First-principles data

platinum germanide (Pt$_3$Ge$_2$) [Cmcm], Ta at the Ge position (7-fold site), 1 of 12 replaced
functional: PET-MAD-S 1.6 (machine-learned potential)
substitution energy: 0.48 eV

zirconium molybdenum nitride (ZrMoN$_2$) [Pnma]
functional: LDA
remark: doubtful: it includes the strain energy of another functional's geometry
formation energy: -1.75 eV per atom

Sn2RhZnSr [P4/nmm]
functional: OFR2
remark: doubtful
density of states within about 0.2 eV of the Fermi level: 0.472 states/eV per atom

Ta2MoFe [Fm-3m], (110) surface, 6.6 Å film
functional: r2SCAN
remark: doubtful
density of states within about 0.2 eV of the Fermi level: 0.884 states/eV per atom

LaPtPdIn [P-6m2], (11-20) surface, 4.6 Å film
functional: optB88-vdW
work function: 3.62 eV

V-W compound V$_2$W$_7$ [P$\bar{3}$m1], (10$\bar{1}$0) surface plane, film thickness 15.2 Å
functional: HSE06
calculated band gap: 0.00 eV

Cd5Hg3Se6Te2 [P1], neutral Se vacancy (site 1 of 6), 32-atom cell
functional: HSE06
calculated widest gap near the Fermi level: 1.382 eV
calculated gap between filled and empty levels: 1.382 eV

tantalum selenide (Ta$_2$Se$_3$) [P2$_1$/m], (110) surface plane, film thickness 8.9 Å
functional: PBEsol
density of states within about 0.2 eV of the Fermi level: 0.467 states/eV per atom

As1 Ga4 N1 P2 [P3m1], (11$\bar{2}$0) surface plane, film thickness 3.7 Å
functional: HLE17
ionization potential: 6.83 eV

cobalt tin fluoride (CoSnF$_6$) [R$\bar{3}$], (10$\bar{1}$0) surface plane, film thickness 6.0 Å
functional: r2SCAN
electron affinity: 5.75 eV

Nb-Ru-Ni-Al compound NbRuNiAl [I$\bar{4}$m2], neutral Ru antisite on the Nb site, 32 atoms per supercell, pure elements as reference
functional: r²SCAN+rVV10
formation energy: 0.86 eV

Be2Zn2CdSSe4 [Imm2]
functional: r2SCAN
mean electron effective mass: 0.19 electron masses

Pt2B [P63/mmc], Au substituting for Pt, 1 in 16
functional: rVV10
density of states within about 0.4 eV of the Fermi level: 0.486 states/eV per atom

NiTi2O5 [Cmcm]
functional: HSE06
calculated widest gap near the Fermi level: 3.135 eV
calculated gap between filled and empty levels: 3.135 eV
largest spin moment on one atom: 1.726 μB

tantalum vanadium tungsten silicide (TaVWSi$_6$) [Fmm2], (010) surface plane, film thickness 15.8 Å
functional: HSE06
calculated band gap: 0.00 eV

Rh-Sn compound RhSn$_4$ [P4/nbm]
functional: PET-OMat-S (machine-learned potential)
remark: without LO-TO splitting
highest zone-center phonon frequency: 159 cm⁻¹